DFT results

We ran DFT-r2SCAN on CuTiO3 (space group P-1) (at 300 K) and found that its frequency at 50% cumulative lattice thermal conductivity for 100 nm grains is 94 cm^-1 and its frequency at 90% cumulative lattice thermal conductivity for 100 nm grains is 277 cm^-1.
We ran DFT-r2SCAN on NdBi2O4Cl (space group No. 123) (at T = 300 K) and found that its frequency at 50% cumulative lattice thermal conductivity for 100 nm grains is 71 cm^-1 and its frequency at 90% cumulative lattice thermal conductivity for 100 nm grains is 321 cm^-1.
When A-type thulium monosilicate (at T = 300 K) is calculated with DFT-r2SCAN, the frequency at 50% cumulative lattice thermal conductivity for 100 nm grains is 61 cm^-1 and the frequency at 90% cumulative lattice thermal conductivity for 100 nm grains is 226 cm^-1.
When Tm6UO12 (space group No. 148) (at T = 600 K) is calculated with DFT-r2SCAN, the frequency at 50% cumulative lattice thermal conductivity for 100 nm grains is 56 cm^-1 and the frequency at 90% cumulative lattice thermal conductivity for 100 nm grains is 269 cm^-1.
When MgMn2(PO4)2 (space group No. 2) (at T = 600 K) is calculated with r2SCAN+U, the frequency at 50% cumulative lattice thermal conductivity for 100 nm grains is 76 cm^-1 and the frequency at 90% cumulative lattice thermal conductivity for 100 nm grains is 295 cm^-1.
When MnNb2S6 (space group C2/m) (at 300 K) is calculated with r2SCAN+rVV10, the frequency at 50% cumulative lattice thermal conductivity for 100 nm grains is 84 cm^-1 and the frequency at 90% cumulative lattice thermal conductivity for 100 nm grains is 202 cm^-1.
We ran DFT-r2SCAN on Sr5Au2O8 (space group I4/mmm) (at 600 K) and found that its frequency at 50% cumulative lattice thermal conductivity for 100 nm grains is 66 cm^-1 and its frequency at 90% cumulative lattice thermal conductivity for 100 nm grains is 314 cm^-1.
We ran r2SCAN+rVV10 on platinum(IV) sulfide (space group No. 186) (at T = 300 K) and found that its frequency at 50% cumulative lattice thermal conductivity for 100 nm grains is 95 cm^-1 and its frequency at 90% cumulative lattice thermal conductivity for 100 nm grains is 150 cm^-1.
We ran r2SCAN+rVV10 on PdGeSeS2 (space group C2/m) (at 600 K) and found that its frequency at 50% cumulative lattice thermal conductivity for 100 nm grains is 67 cm^-1 and its frequency at 90% cumulative lattice thermal conductivity for 100 nm grains is 134 cm^-1.
We ran r2SCAN+rVV10 on In3AsP2 (space group No. 9) (at T = 600 K) and found that its frequency at 50% cumulative lattice thermal conductivity for 100 nm grains is 50 cm^-1 and its frequency at 90% cumulative lattice thermal conductivity for 100 nm grains is 113 cm^-1.
We ran r2SCAN+rVV10 on BSeF (space group R3m) (at 600 K) and found that its frequency at 50% cumulative lattice thermal conductivity for 100 nm grains is 84 cm^-1 and its frequency at 90% cumulative lattice thermal conductivity for 100 nm grains is 172 cm^-1.
When Ba2WS5 (space group No. 107) (at T = 300 K) is calculated with r2SCAN+rVV10, the frequency at 50% cumulative lattice thermal conductivity for 100 nm grains is 41 cm^-1 and the frequency at 90% cumulative lattice thermal conductivity for 100 nm grains is 108 cm^-1.